First-principles data

Q: What does ωB97M-V/SMD//B3LYP-D4 with no outer waters give for the uncharged aqueous species [NbO(C₂HO₄)(C₂O₄)(H₂O)₂] (distorted pentagonal bipyramidal, singlet, ligand bound by 4 carboxyl O, protonated at carboxyl O; ligand, in any protonation state: oxalate)?
A: The intrinsic atomic orbital charge on Nb is 1.83 e, the intrinsic atomic orbital charge on the C2HO4 ligand is -0.52 e, the intrinsic atomic orbital charge on the C2O4 ligand is -1.21 e, the mean intrinsic atomic orbital charge per water ligand is 0.22 e, the intrinsic atomic orbital charge on the oxo ligand is -0.55 e and the intrinsic atomic orbital charge on the most positive H is 0.453 e.